First-principles data

* low quartz (silicon dioxide), sulfur–hydrogen complex (S_O–H_i), net charge -1 e: r2SCAN meta-GGA Bader charge of Si (one atom 3.5 Å from the defect's centre) 3.08 e, Bader charge of O (mean over 2 atoms 3.5 Å from the defect's centre) -1.62 e, Bader charge of O (one atom 4.0 Å from the defect's centre) -1.62 e, Bader charge of Si (one atom 4.1 Å from the defect's centre) 3.23 e, Bader charge of O (one atom 4.2 Å from the defect's centre) -1.62 e, Bader charge of O (one atom 4.5 Å from the defect's centre) -1.62 e
* gas-phase dissociative ionization e⁻ + TeH(OMe) → TeH⁺ + OCH3 + 2 e⁻: CCSD(T)//ωB97X-D3(BJ) (remark: not checked against measurements) thermochemical threshold energy at 0 K 11.07 eV
* gas-phase dissociative ionization e⁻ + SiCl3(OPh) → SiCl2(OPh) + Cl⁺ + 2 e⁻: B2GP-PLYP-D3(BJ)//ωB97X-D3(BJ) (remark: not checked against measurements) thermochemical threshold energy at 0 K 17.64 eV
* the aqueous equilibrium [TaO(OH)4(H2O)]⁻ + Cl⁻ + H⁺ ⇌ [TaOCl(OH)3(H2O)]⁻ + H2O: ωB97M-V/SMD//B3LYP-D4 with 12 explicit outer waters (remark: not checked against measurements, and ωB97M-V/SMD's mean absolute error on binding constants is 1.8 log units) log10 of the equilibrium constant at 25 °C 3.7, standard Gibbs energy of reaction at 25 °C -21.1 kJ/mol
* gaseous NbF4(SH): PBE0-D3(BJ) dipole moment 0.88 D, HOMO energy -8.63 eV, theoretical HOMO-LUMO gap 5.13 eV, zero-point energy 49.3 kJ/mol, standard entropy at 298 K 377 J/(mol K), harmonic wavenumber of the strongest infrared band 714 cm-1
* wurtzite Ga0.565Sc0.435N, 180° domain wall, (21-30) wall plane, IDB*, kink density 1 per 2.5 cells, wall displacement via kink migration, single random-alloy realization, 216 sites: r2SCAN+rVV10 (remark: not checked against measurements) wall energy 223 mJ/m²
* amorphous multicomponent oxide with In, Ga and Zn cations in a mole ratio of 1:1:4, O atom (bonded to 1 Ga and 2 Zn at 1.84 to 2.02 Å), defect-free, melt-quenched sample 1: r2SCAN with semicore states (remark: such values missed their lab check; a learned potential made the glass) quadrupole coupling C_Q of ¹⁷O 3.65 MHz
* gaseous Al(MeCp), name: (methylcyclopentadienyl)aluminium: ωB97M-V without VV10//ωB97X-D3(BJ) (remark: not checked against measurements) mean static electronic polarizability 15.5 Å³
* interstitial H near the interface of Hf0.5Zr0.5O2/SiO2 on Si(001), 0.3 Å into the amorphous SiO2 from interface 4, the lower (001) face of Si against SiO2, bonded to 1 O at charge +1, bonded to 1 Si at charge -1: HISS (remark: one site in one model; its depth differs with its charge; the same calculation in HSE06 missed its lab check) transition level above valence band of Si (+1/-1) 0.70 eV
* amorphous hydrogenated silicon nitride (SiN:H) with 20 atomic percent hydrogen (simulation cell Si44N62H26), reaction Si-H + NH3 → Si-NH2 + H2 of one molecule with one Si-H bond, one 1.48 Å bond taken as typical, bond lengths at the attacked Si: 1.48 Å to H and 1.73, 1.74, 1.81 Å to N, outgoing H attached to 1 Si: r2SCAN on r2SCAN+rVV10 geometries (remark: the same calculation in r2SCAN+rVV10 missed its lab check on reaction energies; the glass is a bond-switching model; includes a lasting rearrangement of the glass) reaction energy (from the free gas and the empty glass, with the by-product removed to the gas, negative if favourable) -0.21 eV
* ion-pair process e⁻ + CF3CF2CH3 → [C2F5]⁻ + [CH3]⁺ + e⁻ (gas phase), parent molecule: 1,1,1,2,2-pentafluoropropane: PBE0-D3(BJ)//ωB97X-D3(BJ) (remark: not checked against measurements) thermochemical threshold energy at 0 K 12.43 eV
* decomposition of adsorbed CH2C(CH2)CO to adsorbed CH2CCH2 and adsorbed CO on the Ru(0001) surface: optB88-vdW//rev-vdW-DF2 (remark: not checked against measurements) reaction energy (each species adsorbed separately) -0.51 eV
* gas-phase reaction SbCl3(CO) → SbCl3 + CO: ωB97M-V//PBE0-D3(BJ) (remark: not checked against measurements; a ligand is only loosely held) bond dissociation enthalpy at 298 K 8.0 kJ/mol, Gibbs energy of reaction at 298 K and 1 bar -24 kJ/mol, Gibbs energy of reaction at 500 K and 1 bar -49 kJ/mol, Gibbs energy of reaction at 700 K and 1 bar -73 kJ/mol
* 4H-silicon carbide, interstitial argon atom (Ar_i), under the most favourable growth conditions for the dopant, Δμ_Ar = 0 eV relative to the elemental phase: r2SCAN with HSE06 band edges (remark: a lower state may be missing; not checked against measurements) formation energy with Fermi level at valence band top (charge +2) 10.65 eV, formation energy with Fermi level at valence band top (charge +1) 12.02 eV, formation energy with Fermi level at valence band top (charge 0) 13.78 eV, formation energy with Fermi level in mid gap 13.59 eV
* Mo_1 on Co(0001): r2SCAN+rVV10 (remark: this method missed its lab check on barriers; functionals disagree on its spin) hopping diffusion barrier in the easiest direction 0.231 eV
* reactant complex of the gas-phase ligand exchange Si(CH3)3(N(CH3)2) + SiH2Cl2 → SiCl(CH3)2(N(CH3)2) + SiH2ClCH3, S = 0: ωB97X-D3(BJ) entropy at 298 K and 1 bar relative to the separated reactants -193.3 J/(mol K), N-Si distance (additional bond between the two reactants) 2.31 Å, N-Si Mayer bond order (additional bond between the two reactants) 0.34, total Hirshfeld charge on the first reactant's atoms 0.19 e
* gallium(III) nitride (GaN), silver-on-gallium substitution (AgGa): DD-RSH-CAM zero phonon line (electron capture at charge 0) 2.03 eV, relaxation energy (electron capture at charge 0) 0.40 eV, mean phonon energy (electron capture at charge 0) 63 meV, lower bound on the Huang Rhys factor (electron capture at charge 0) 6.4, classical barrier to nonradiative capture (electron capture at charge 0) 1.64 eV, emission peak if radiative (electron capture at charge 0) 1.62 eV
* the reaction Al(N(CH3)2)2* + RuCl4* → Al(N(CH3)2)2Cl* + RuCl3* on Al-terminated RuAl(100): RPBE//rev-vdW-DF2 (remark: this method puts whole depositions too far uphill; a bond is so stretched that an adsorbate may be little more than its pieces) reaction energy (each species adsorbed separately) -0.79 eV
* C (space group Fd-3m), interstitial N, in its lowest form at each charge: r2SCAN meta-GGA lowest principal value of the elastic dipole (positive if it expands the crystal) (charge -1, Fermi level at the valence band top) 8.4 eV, middle principal value of the elastic dipole (positive if it expands the crystal) (charge -1, Fermi level at the valence band top) 12.8 eV, highest principal value of the elastic dipole (positive if it expands the crystal) (charge -1, Fermi level at the valence band top) 65.4 eV
* gas-phase reaction AlH2(iBu) → AlH3 + Me2C=CH2: CCSD(T)//PBE0-D3(BJ) (remark: not checked against measurements) reaction enthalpy at 298 K 99.3 kJ/mol
* single Ti atom on unsupported 1H-phase MoTe2 monolayer with one substitutional O at an upper-face Te site: rev-vdW-DF2 on r2SCAN+rVV10 geometries (remark: not checked against measurements; a trap on the path costs more to leave; assumes that the spin changes freely) barrier to pass through the sheet from where it lands (from above) 2.19 eV, barrier to pass through the sheet from where it lands (from below) 1.79 eV
* ordinary bond between two Si atoms with extra H close to where SiO2 meets the (001) face of silicon (interface model 3), 1.6 Å from interface 1 on the Si side: TASK (remark: one site in one model; shallow levels aren't counted; the passivant doesn't stay bonded at the defect; the defect moves or rebonds away from this site) stable charge with the Fermi level at the VBM of Si 0.00 e, stable charge with the Fermi level at the CBM of Si -1 e
* solid Al(thf)Br3, molecular crystal, space group P21, an ordered model of a disordered crystal: PBE0-D4//rev-vdW-DF2 (remark: the same calculation in rev-vdW-DF2 missed its lab check on differences between like compounds) static sublimation energy (no vibrations) 103.1 kJ/mol, sublimation enthalpy at 298 K 99.1 kJ/mol, D4 dispersion part of the static sublimation energy 82.0 kJ/mol
* bare Cu(111), Si atom (in Cl3Si; bonded to 3 Cl, and to Cu of the surface) of reacted SiCl4 (split into Cl3Si (on Cu) and Cl (on Cu)), coverage 1.14 per nm²: PBEsol ΔSCF on r2SCAN+rVV10 geometries (remark: its lab check passed, but had no case like this; other products may be lower) core-level Si 2p3/2 binding energy (from the Fermi level, calibrated to one measured line) 101.41 eV
* wet-chemical Si-Si bond oxidation by aqueous peracetic acid in a SiH2(OH)-Si(OH)3 cluster representing silicon, 3 extra explicit H2O, [etchant] = 1 M, multistep oxidation pathway: ωB97M-V/SMD//B3LYP-D4 (remark: this method missed its lab check; the change with temperature is unreliable) Gibbs energy barrier at 80 °C (largest rise from the reactants or any minimum reached first) 87.8 kJ/mol, log10 of the Eyring rate per bond in s⁻¹ (80 °C, 1 mol/L of etchant) -0.1
* near-interface carbon interstitial in SiO2/4H-SiC(11-20), 0.9 Å into the 4H-SiC from interface 1, bonded to 1 C + 2 Si at charge +2, bonded to 1 C + 3 Si at charge -2: HSE06 hybrid DFT (remark: one site in one model; this method missed its lab check) isotropic C-13 hyperfine coupling of the atom with the most spin (charge state -1) 54.4 MHz
* amorphous MoO3 with 4.1 OH per nm² (a model of molybdenum's native oxide), reaction O-H* + MoF6 → O-MoF5* + HF, 1.46 nm² cell: r2SCAN+rVV10 (remark: this method missed its lab check on barriers; a higher saddle may lie on the way; an unconfirmed saddle; one patch of a glass that a learned potential made) activation barrier (from the adsorbed state) 1.14 eV, transition-state energy (relative to the separated reactants) 0.65 eV
* an O vacancy in amorphous In-Ga-Zn oxide (In:Ga:Zn = 3:1:1), 168-atom sample no. 4: HSE06 (relaxed in HSE06) + transition-state theory with r2SCAN prefactors (remark: a learned potential made the glass; not checked against measurements) log10 of the defect's diffusivity in cm²/s (charge +2, at 100 °C) -17.8, log10 of the defect's diffusivity in cm²/s (charge +2, at 200 °C) -14.3, log10 of the defect's diffusivity in cm²/s (charge +2, at 300 °C) -12.1, log10 of the defect's diffusivity in cm²/s (charge +2, at 400 °C) -10.5
* zinc telluride (ZnTe), titanium-on-zinc substitution (TiZn): HSE06 hybrid DFT distance from the Ti atom to its nearest neighbour, Te (charge +1) 2.67 Å, displacement of the Ti atom from the lattice site (charge +1) 0.09 Å, distance from the Ti atom to its nearest neighbour, Te (charge 0) 2.72 Å, displacement of the Ti atom from the lattice site (charge 0) 0.05 Å
* the reaction C2H2* → 2 CH* on Mo/Si-terminated tetragonal MoSi2(110): r2SCAN+rVV10//rev-vdW-DF2 (remark: not checked against measurements) reaction energy (each species adsorbed separately) -1.08 eV
* L21 Ni2ZrAl: RPBE (remark: not checked against measurements; the lattice has imaginary phonons at 295 K in one or more functionals) product ρλ of resistivity and mean free path (constant mean free path) 9.73 ×10⁻¹⁶ Ω m²
* Ge–In pair (neutral atoms, isolated), lowest state found, referenced to the free atoms: scalar-relativistic r2SCAN (remark: not checked against measurements) interaction energy (0.8 Å apart) 458.2 eV, interaction energy (0.9 Å apart) 284.5 eV, interaction energy (1 Å apart) 175.3 eV, interaction energy (1.1 Å apart) 108.8 eV, interaction energy (1.2 Å apart) 68.40 eV, interaction energy (1.3 Å apart) 43.56 eV